Formula & Space group & Case & Theory & Remark & Result \\
\hline
Ga3AlP2Sb2 & C2 & neutral Ga-on-Sb antisite, 32-atom cell & HSE06 & doubtful & net spin moment of the cell 2 μB \\
Hf3Au2CuAl3 & P-62m & (10-10) surface, 5.8 Å film & PBEsol & - & surface energy 2.08 J/m² \\
In$_{3}$PAs$_{2}$ & Pm, #6 & substitutional tellurium impurity at the phosphorus site ($\mathrm{Te_{P}}$) (site 1 of 2), 1 in 4 & r2SCAN+rVV10 & doubtful & substitution energy 0.62 eV \\
CsC$_{2}$N$_{5}$ & C2/c, #15 & (001) surface plane, 12.0 Å film & LDA & - & ionization energy 6.59 eV \\
Ag$_{2}$AuPt & Pmm2, #25 & - & PBEsol & - & transverse speed of sound in a polycrystal 1.671 km/s; elastic Debye temperature 222.0 K \\
In3Al6B2C & C2/m & - & HSE06 & doubtful: the cell and its end members may not have kept one structure & energy of mixing from InAl2C and InAl2B in the R-3m structure 18.03 meV/atom \\
W2SO5 & P4mm & - & PBEsol & doubtful: the cell and its end members may not have kept one structure & energy of mixing from WO3 and WS3 in the P4/nmm structure 38.47 meV/atom \\
Y$_{2}$CaSe$_{4}$ & P2/m, #10 & substitutional bismuth impurity at the selenium site ($\mathrm{Bi_{Se}}$) (4-fold site), 1 in 16 & HSE06 & - & lattice constant a 7.099 Å; lattice constant b 4.113 Å; lattice constant c 7.296 Å; mean distance from the doped site to its 4 nearest neighbours 3.192 Å; change in volume per atom 1.312 % \\
δ-Sb$_{2}$Te & - & substitutional phosphorus impurity at the tellurium site ($\mathrm{P_{Te}}$) (6-fold site), 1 in 12 & r2SCAN+D3(BJ) & - & lattice constant a 4.278 Å; lattice constant c 17.83 Å; mean distance from the doped site to its 6 nearest neighbours 2.996 Å; change in volume per atom -1.238 % \\
Cu3Al & Pmmn & Ge substituting for Cu (site 1 of 2), 1 in 24 & r²SCAN & - & substitution energy 0.63 eV \\
Y4AsP2 & P21/m & - & r²SCAN & - & lattice constant a 3.991 Å; lattice constant b 13.26 Å; lattice constant c 6.818 Å \\
Cu$_{7}$LaO$_{12}$ & Im-3, #204 & substitutional cadmium impurity at the copper site ($\mathrm{Cd_{Cu}}$) (6-fold site), 1 in 14 & r²SCAN & - & density of states within about 0.4 eV of the Fermi level 0.352 states/eV per atom \\
Zn$_{2}$BeMgO$_{4}$ & I-42m, #121 & - & SevenNet-l3i5 (machine-learned potential) & without LO-TO splitting & highest zone-center phonon 637 cm⁻¹ \\
CuPt$_{4}$Fe$_{3}$ & P4/mmm, #123 & substitutional manganese impurity at the iron site ($\mathrm{Mn_{Fe}}$) (site 2 of 2), 8.33% Mn & r²SCAN & - & density of states within about 0.4 eV of the Fermi level 0.597 states/eV per atom; spin polarisation near the Fermi level -44.68 %; net spin moment of the cell 43.95 μB; largest spin moment on one atom 3.857 μB \\
Ga$_{3}$AuSc$_{2}$ & P3m1, #156 & (11-20) surface plane, 8.6 Å film & r²SCAN & - & work function 4.33 eV \\
BaOsFeO6 & P312 & neutral Os interstitial, 27-atom cell & PBEsol & doubtful & density of states within about 0.4 eV of the Fermi level 0.413 states/eV per atom; spin polarisation near the Fermi level -4.57 %; net spin moment of the cell 7.575 μB; largest spin moment on one atom 2.986 μB \\
HfSrSb$_{2}$ & R-3m, #166 & (11-20) surface plane, 8.4 Å film & PBEsol & - & electron affinity 3.75 eV \\
AgSbS$_{2}$ & Pnma, #62 & - & PET-OMAD-S (machine-learned potential) & - & shear modulus (Hill average) 15.35 GPa; Young's modulus (Hill average) 41.15 GPa; Poisson's ratio (Hill average) 0.341; longitudinal speed of sound in a polycrystal 3.445 km/s; transverse speed of sound in a polycrystal 1.694 km/s; elastic Debye temperature 199.7 K \\
La5Sn3Br & P63/mcm & neutral Sn vacancy, 36-atom cell, from the pure elements & PET-OMat-S (machine-learned potential) & - & formation energy 2.85 eV \\
AlRu$_{2}$Si & P4/mmm, #123 & substitutional platinum impurity at the ruthenium site ($\mathrm{Pt_{Ru}}$), 1 in 16 & PBEsol+DMFT & - & largest lasting moment of a d shell in the paramagnet 0.042 μB; largest instantaneous moment of a d shell 1.391 μB \\
TiFePt2 & - & (100) film, about 8 Å thick ({110} on the underlying tetragonal axes), with Ru for the outermost Fe & r²SCAN & doubtful & work function 4.66 eV \\
ordered Hf$_{0.5}$Ti$_{1.5}$C & P6$_{3}$/mmc, #194 & neutral nitrogen at an interstitial site ($\mathrm{N_{i}}$), 48-atom cell, from the pure elements & r²SCAN & doubtful & formation energy -3.96 eV \\
MnV$_{2}$Ti & Immm, #71 & (100) surface plane, 4.4 Å film & PBEsol+SOC & doubtful & density of states within about 0.2 eV of the Fermi level 1.135 states/eV per atom; largest spin moment on one atom 3.124 μB; largest orbital moment on one atom, in size 0.009 μB \\
AgMgBa & I4/mmm, #139 & - & r2SCAN+SOC & - & formation energy -0.18 eV per atom \\
Cu$_{4}$Ni & I4/m, #87 & - & OFR2 & - & density of states within about 0.2 eV of the Fermi level 0.428 states/eV per atom \\
Mg$_{5}$Sr & P4/mmm, #123 & neutral strontium vacancy defect ($\mathrm{Vac_{Sr}}$), 54-atom cell, Mg-rich & PET-MAD-S 1.6 (machine-learned potential) & - & formation energy 1.30 eV \\
Y6AlSb2 & P-62m & - & PET-OMAD-S (machine-learned potential) & - & shear modulus (Hill average) 28.65 GPa; Young's modulus (Hill average) 73.38 GPa; elastic constant C11 91.12 GPa; elastic constant C12 41.16 GPa; elastic constant C13 42.49 GPa; elastic constant C33 70.47 GPa \\
Cd2HgSe3 & R3 & In substituting for Cd (site 1 of 2), 1 in 8 & HSE06 & - & computed widest gap near the Fermi level 0.640 eV; computed gap between filled and empty levels 0.000 eV \\
Ni$_{2}$La$_{2}$GeAs & P-6m2, #187 & substitutional indium impurity at the germanium site ($\mathrm{In_{Ge}}$), 1 in 4 & r²SCAN & - & substitution energy 1.44 eV \\
m-NbLaO$_{4}$ & - & substitutional lutetium impurity at the niobium site ($\mathrm{Lu_{Nb}}$), 1 in 4 & AM05 & - & net spin moment of the cell 2 μB; largest spin moment on one atom 0.486 μB \\
Al$_{4}$CaSr$_{3}$O$_{10}$ & P1, #1 & - & r²SCAN & - & formation energy -3.28 eV per atom \\
ordered SrGa$_{0.5}$Al$_{3.5}$ & P-4m2, #115 & neutral aluminum vacancy defect ($\mathrm{Vac_{Al}}$) (site 4 of 5), 40-atom cell & PBEsol & - & density of states within about 0.4 eV of the Fermi level 0.298 states/eV per atom \\